formula, space group, system, theory, distance between the Al-N neighbours that the load stretches most (at 17.5% shear strain) [Å], distance between the Al-N neighbours that the load stretches most (at 21% shear strain) [Å], distance between the Al-N neighbours that the load stretches most (at 22.8% shear strain) [Å], distance between the Al-N neighbours that the load stretches most (at 24.5% shear strain) [Å]
AlN, P63mc, "ordered Mg-for-Al substitution (1 per 8 Al sites), wurtzite structure, neutral Al7MgN8 cell of symmetry P3m1, in shear on (10-10) along [-12-10], other stresses relaxed", r2SCAN, 1.936, 1.936, 1.933, 1.926